According to r²SCAN with a full core hole, an O atom (neighbours Ga at 1.91 Å (which has 5 O), Ga at 1.92 Å (4 O), Ga at 1.96 Å (4 O); 2.16 Å from the defect) at an O vacancy (charge +2; the missing O was bonded to 3 Ga; nearest metals Ga at 1.9 Å, Ga at 2.4 Å, Ga at 2.7 Å, Ga at 3.0 Å and Ga at 3.2 Å) in Ga₂O₃ in the amorphous phase (broadening width 1 eV, energies corrected to reproduce the experimental peak in ZnO) (remark: not checked against measurements; a learned potential made the glass) has a maximum cross-section σ_max of the 1st of 3 O K-edge absorption peaks of 1.45 Mb, a σ_peak (O K-edge, 2nd of 3 peaks) of 0.86 Mb and a photoabsorption cross-section σ at the 3rd of 3 O K-edge peaks of 0.48 Mb.
According to PBEsol, in-plane Si diffusion at the Al(111)/TiN(111) coincidence interface (Ti-terminated TiN) (coincidence-site match of 13:12 surface cells, θ = 16.1°, TiN strain -1.7%, -1.7%) (remark: the same calculation in r2SCAN missed its lab check; an idealized interface; may depend on the cell's width) has a change in diffusion activation energy from bulk to boundary (direction of lowest activation energy) of 0.17 eV and a Q_gb − Q_v + E_seg (minimum over directions, E_seg < 0 for segregation) of -0.32 eV.
At the r²SCAN+rVV10 level, the band of the bend of OH bonded to Si (mixed with the Si-O stretch of OH bonded to Si; the higher in wavenumber of 2 such; one mode per cell) at the reacting site after the step O-H* + HfCl4 → O-HfCl3* + HCl on α-quartz SiO2(10-10) with 7.6 vicinal silanols per nm² (1.3 nm² cell) (remark: not checked against measurements; the product may have lower forms) shows an infrared intensity per cell for polarization perpendicular to the surface of 6.6 km/mol.
At the HSE06 on r²SCAN geometries level, an O atom (bonded to 2 In and 1 Zn; 3.39 Å from the defect) at an O vacancy (charge 0; the missing O was bonded to 2 In, 1 Ga and 1 Zn; nearest metals In at 1.4 Å, Ga at 1.7 Å, In at 2.5 Å, Zn at 2.6 Å and In at 3.5 Å) in In-Ga-Zn oxide (amorphous, 10:1:1 metal atomic ratio) (remark: such values missed their lab check; a learned potential made the glass) shows an oxygen-17 quadrupolar coupling C_Q of -5.89 MHz.
At the r²SCAN+rVV10 level, the band of the bend of OH bonded to two Hf (the lower in wavenumber of 2 such; 3 modes per cell) at the reacting site before the step O-H* + TaCl5 → O-TaCl4* + HCl on OH-covered monoclinic HfO₂(1̄11) (2.3 terminal OH nm⁻², 2.3 bridging OH nm⁻²) (simulation cell of 1.3 nm²) (remark: such values missed their lab check in r2SCAN+rVV10) shows an intensity-weighted ⟨ν̃_harm⟩ of 933 cm^-1 and a harmonic wavenumber with deuterium substituted for hydrogen of 677 cm^-1.
At the r²SCAN+rVV10//rev-vdW-DF2 level, Si3H8 adsorbed on Si-terminated tetragonal MoSi2(112) precovered with 2.4 (CH3)3CN per nm² (1.65 nm² cell) (remark: the same calculation in rev-vdW-DF2 missed its lab check on clean surfaces) shows an adsorption energy E_ads (negative = bound) of -0.39 eV.
According to harmonic transition-state theory on RPBE//rev-vdW-DF2, CH₃NH₂* → CH₂NH₂* + H* on η2-CuAl(001) (Al/Cu-terminated, axis convention b < c < a) has a log10 of the forward rate constant in s⁻¹ at 200 °C of -3.7, a log10 of the forward rate constant in s⁻¹ at 300 °C of -0.9, a log10 of the forward rate constant in s⁻¹ at 400 °C of 1.0, a log10 of the backward rate constant in site⁻¹ s⁻¹ at 300 °C and unit coverages of -0.7 and a log10 of the reactive sticking probability at 300 °C of -11.2.
At the r²SCAN+rVV10//rev-vdW-DF2 level, the fragmentation of surface-bound Ir(CH₂CHCH₂)(CO)₃ into surface-bound Ir(CO)₃ and CH₂CHCH₂ on the (111) face of iridium initially covered by 3.1 CH₂CHCH₂/nm² (A = 1.61 nm²) (remark: the same calculation in rev-vdW-DF2 missed its lab check on clean surfaces' barriers; a bond is so stretched that an adsorbate may be little more than its pieces; a ligand is bound by another atom than usual; the barrier may be far too high, as the path may not begin at the reactant's lowest pose) shows an activation barrier relative to the adsorbed reactant of 0.86 eV.
At the PBEsol on r²SCAN+rVV10 geometries level, perovskite BaZrO₃ doped with Bi and K on the Ba site (1 and 1 per 8 formula units, respectively) (lowest-energy configuration found, zero stress, space group Pm, pseudocubic axes with a ≤ b ≤ c) (remark: this method missed its lab check) shows an electronic dielectric constant along a of 5.03, a high-frequency dielectric constant along b of 4.94 and an ε_∞ along c of 4.95.
According to ωB97M-V/SMD//B3LYP-D4, the first transition state in the aqueous cleavage of the Si-H bond of Si(SiH3)3-H (a cluster model of silicon) by F⁻ (2 further explicit waters, etchant at 1 mol/L, associative path; at this point: Si-F forms) has a Si-H Wiberg bond order (bond to the leaving group) of 0.93, an intrinsic atomic orbital (IAO) charge on the Si center of 0.23 e, an IAO atomic charge on the departing H atom of -0.13 e and a Wiberg bond index of the forming Si–F bond of 0.16.
According to r2SCAN, the Cu_Ru–Cu_Ru defect pair in RuAl (ruthenium aluminide) (Pm3̄m, no. 221) (CsCl-type, supercell with 108 lattice sites, 4.21 Å apart after relaxation, sites 4.22 Å apart in the perfect lattice, 4 host neighbours in common) (remark: not checked against measurements) has an E_b (positive if bound) of -0.011 eV.
According to rev-vdW-DF2, an ordered monolayer of the carboxylic acid C12H24O3 (R-COOH → RCOO* + H*, R = 11-hydroxyundecyl, H* on a surface anion) on clean (101̄0) facet of GaN (2.43 molecules/nm², 2 per cell) has a number of gauche defects in the chains of 0 per cell, an average number of bonds anchoring the adsorbate to the surface of 2 per molecule and an average adsorbate–substrate bond length d(O–Ga) of 1.99 Å.
At the HSE06 on r²SCAN+rVV10 geometries level, zinc blende AlN with Mg on 16.7% of the cation sites and Sn on 16.7% of the cation sites (stress-free, one quasi-random Al32Mg8Sn8N48 cell) (remark: not checked against measurements) shows an energy difference from the wurtzite phase, E − E_wurtzite of 20.5 meV per formula unit.
At the transition-state theory on r²SCAN+rVV10 with PBEsol's prefactor level, one adsorbed Hf atom on an Ru(101̄0) substrate (remark: this method missed its lab check on barriers; the slab's magnetism may be an artefact) shows a single-path hopping rate in the second most favourable direction at 25 °C of 2.7e-12 s⁻¹, a single-path hopping rate in the second most favourable direction at 100 °C of 1.5e-07 s⁻¹, a single-path hopping rate in the second most favourable direction at 250 °C of 0.039 s⁻¹ and a single-path hopping rate in the second most favourable direction at 400 °C of 38 s⁻¹.
According to r²SCAN+rVV10, 4H-SiC(0001̄) with one H on each top C atom, after adsorbing 4.1 HF per nm² (cell area 0.98 nm²) (remark: a rebuilt layer, which a real surface needn't reach; from a provisional projection; on the hexagonally stacked one of this polytype's two terraces) has an initial-state average ICOHP of the back bonds to Si left unbroken, for surface C that gains 1 added H neighbors of -7.23 eV and an average C-Si back-bond ICOHP after surface modification (unbroken bonds, surface C with 1 added H) of -7.39 eV.
According to HSE06 on r²SCAN geometries, a Ga atom (bonded to 4 O; 3.19 Å from the defect) at interstitial H (charge -1; as H on metal; nearest metals Ga at 1.6 Å, Zn at 1.7 Å, Zn at 2.7 Å, Ga at 2.7 Å and Ga at 3.2 Å) in amorphous Ga-Zn oxide (Ga:Zn = 1:1) (remark: such values missed their lab check; a learned potential made the glass; usually not the lowest form at this charge; includes a lasting rearrangement of the glass) has a nuclear quadrupole coupling constant C_Q of ⁷¹Ga of 14.5 MHz.
According to binary-encounter-Bethe (BEB) theory on G0W0 levels//ωB97X-D3(BJ), gaseous SiEt(OMe) (name: ethyl(methoxo)silicon) (remark: not checked against measurements) has a 70 eV total electron ionisation (EI) cross-section of 14.6 Å², a 100 eV total electron ionisation (EI) cross-section of 14.1 Å², a 200 eV total electron ionisation (EI) cross-section of 11.0 Å², a 500 eV total electron ionisation (EI) cross-section of 6.39 Å² and a 1000 eV total electron ionisation (EI) cross-section of 3.86 Å².
At the transition-state theory on ωB97M-V//r²SCAN+rVV10 level, the ligand transfer O* + TiF4 → O-TiF3* + F*, which hands F to a top Al atom (originally bonded to 3 O) on α-Al₂O₃ (0001), clean surface (cell area 1.37 nm²) (remark: not checked against measurements; a higher saddle may lie on the way) shows a log10 of the rate coefficient in s⁻¹ for crossing the activation barrier from the adsorbed state, 150 °C of 11.5, a log10 of the rate coefficient in s⁻¹ for crossing the activation barrier from the adsorbed state, 250 °C of 11.8 and a log10 of the rate coefficient in s⁻¹ for crossing the activation barrier from the adsorbed state, 350 °C of 12.0.
At the r²SCAN+rVV10 level, the reaction N-H* + N-Ga(NH2)2* → (N)2Ga(NH2)* + NH3 (condensation; following N-H* + GaMe3 → N-GaMe2* + CH4 and then N-GaMe2* + NH3 → N-GaMe(NH2)* + CH4 and then N-GaMe(NH2)* + NH3 → N-Ga(NH2)2* + CH4; the grafted Ga is bonded to one N and one NH2 of the surface) on AlN(10-10), with one NH2 on each top Al and one H on each top N (0.93 nm² cell) shows a QTAIM (Bader) charge of the reacting Ga atom at the transition state of 1.70 e.
According to HSE06, the S_P–V_P complex in ZB indium(III) phosphide (charge +1, spin 1/2, about C1 symmetry, nucleus: In with 4 P at 2.55 to 2.56 Å, 4.23 Å from the atom with the most spin) (remark: this charge is never the stable one) has a net unpaired spin inside the atomic Voronoi polyhedron of 0.017 electrons, an integrated s spin density inside the atomic PAW sphere of 0.005 electrons, a p-projected spin magnetization within the atom's PAW sphere of 0.010 electrons and a N_d↑ − N_d↓ in the atom's PAW sphere of 0.003 electrons.
At the optB88-vdW//rev-vdW-DF2 level, the reaction PH2* → PH* + H* on Pt(111) (remark: not checked against measurements) shows a reaction energy with each species adsorbed separately of -0.59 eV.
At the PBEsol level, the band of the C-H stretch of CH bonded to two C and Co (5 modes per cell) at the reacting site after the step CoCp(CO)2 → Co(C5H5)(CO)* + CO* on bare Rh(111) (1.0 nm² cell) (remark: the product may have lower forms) shows a mean bond distance of the stretching bonds of 1.091 Å.
At the HSE06 level, the Al_Sn–Al_Sn complex in rutile stannic oxide (P4₂/mnm, no. 136) (charge -1, spin 1/2, about Cs symmetry, nucleus: Sn with 6 O at 2.05 to 2.10 Å, 4.69 Å from the atom with the most spin, mean of 2 alike) (remark: the isotropic part lacks core polarization) shows a Fermi contact term of the ¹¹⁹Sn hyperfine interaction of 12.5 MHz and an axial component b of the tin-119 hyperfine tensor (A∥ = A_iso + 2b) of -1.18 MHz.
At the r2SCAN level, a Zn atom (bonded to 4 O; 2.61 Å from the defect) at an O vacancy holding one H (charge +1; as H on metal; the missing O was bonded to 2 In and 1 Zn; nearest metals In at 2.1 Å, Zn at 2.5 Å, Zn at 2.6 Å, In at 2.7 Å and Zn at 3.2 Å) in In-Ga-Zn oxide (amorphous, 2:1:2 metal atomic ratio) (remark: such values missed their lab check; a learned potential made the glass) shows a zinc-67 quadrupolar coupling C_Q of -17.6 MHz and a η_Q of 0.87.
According to LAK ΔSCF on r²SCAN geometries, a Zn atom (with a share of the trapped electrons; neighbours O at 2.00, 2.00, 2.23 and 2.39 Å; nearest metal Ga at 2.33 Å; 2.39 Å from the defect) at interstitial H (charge -1; as a hydroxyl; nearest metals Zn at 2.4 Å, Ga at 2.5 Å, Zn at 2.6 Å, Ga at 2.6 Å and In at 3.1 Å) in In-Ga-Zn oxide (amorphous, 1:4:1 metal atomic ratio) (remark: not checked against measurements; a learned potential made the glass; metals trap two of the electrons, and in HSE06 such forms are almost never as stable as charge +1; includes a lasting rearrangement of the glass; without the cell's charged background, about 0.2 eV higher per unit of positive charge) has a Zn 2p XPS binding energy shift vs. the mean over Zn atoms in the defect-free film of -0.14 eV.
At the HISS level, interstitial Cl in amorphous In-Ga-Zn oxide (In:Ga:Zn = 2:1:1) (mean over sites) (remark: a learned potential made the glass; not checked against measurements; a lower hop is often missed; one hop doesn't show how mobile it is; the sites that gave a value needn't be typical) shows a lowest single-hop migration barrier of Cl, charge -1 of 1.73 eV.
At the r2SCAN level, interstitial O atom in the vicinity of the a-Al₂O₃/a-SiO₂ interface (host a-SiO₂, depth from interface 1: 5.5 Å, bonded neighbors: 2 Si at q = +1, 2 Si at q = -2) (remark: one site in one model; includes a wider rearrangement of the stack; the defect moves or rebonds away from this site; not converged with the cell's size; its depth differs with its charge; the same calculation in HSE06 missed its lab check) shows a (0/-2) charge transition level above the a-Al₂O₃ VBM of 0.70 eV.
At the HSE06 (partly with r²SCAN force constants) + T-matrix and Boltzmann transport level, interstitial Pt in beta-Si3N4 (P63/m) (neutral, 1e20 defects/cm³) (remark: the same calculation in r2SCAN missed its lab check; may not be converged in the phonon mesh; the change in the bonds probably reaches beyond the atoms calculated; this method makes the pure crystal's conductivity far too high) shows a κ_lat perpendicular to c at 300 K of 69.0 W m⁻¹ K⁻¹ and a κ_L ∥ c at 300 K of 169 W m⁻¹ K⁻¹.
At the PBEsol + non-self-consistent spin-orbit coupling on rescaled r²SCAN geometries level, an isolated 1.13 nm thick (112) slab of NbAs (niobium arsenide) (I4₁md, no. 109) (asymmetric slab of 10 atomic layers, ordered F adlayer of 3.2 atoms/nm² on the Nb-terminated top surface, T = 300 K, transport along [11̄0]) (remark: not checked against measurements; functionals differ widely on its moments) shows a width-normalized ballistic conductance at ΔE_F = -0.2 eV of 2.09 G₀/nm, a width-normalized ballistic conductance at ΔE_F = -0.1 eV of 2.71 G₀/nm, a width-normalized ballistic conductance at ΔE_F = +0.1 eV of 3.44 G₀/nm and a width-normalized ballistic conductance at ΔE_F = +0.2 eV of 3.34 G₀/nm.
According to binary-encounter-Bethe (BEB) theory on G0W0 levels//ωB97X-D3(BJ), gaseous Te(NH2)(OtBu) (name: amido(tert-butoxo)tellurium) (remark: this method missed its lab check) has a maximum total electron-impact ionization cross section of 21.6 Å².
At the r²SCAN on r²SCAN+rVV10 geometries level, a Cl atom (in Cl2W; bonded to W, and to 3 Mo of the surface) of reacted WCl6 (split into Cl2W (on Mo) and 4 × Cl (on Mo)) on pristine molybdenum (110) substrate (surface coverage 0.89 nm⁻²) (remark: other products may be lower) shows a Bader atomic charge q(Cl) in the electronic ground state of -0.65 e, a Cl Bader charge (core-hole state, incl. hole charge) of -0.15 e and a gain in QTAIM electron population of the adsorbate due to the core hole (exaggerates the charge transfer) of 0.70.
According to PBEsol ΔSCF on r²SCAN+rVV10 geometries, an O atom (in Cl2HOSi; bonded to H and Si; donating an H bond to O) of the adsorbed product of the step O-SiCl3* + H2O → O-SiCl2(OH)* + HCl (earlier: SiCl4 binds at O-H and loses Cl as HCl) on non-crystalline InGaZnO₄ carrying 6.9 OH per nm² of surface (surface coverage 0.86 nm⁻²) (remark: not checked against measurements; one small patch, and a learned potential made the glass; the surface is metastable, as it has a lower form; the product may have lower forms) has a ΔE_B(O 1s) relative to O bound to 2 H in H₂O(g) of -3.13 eV.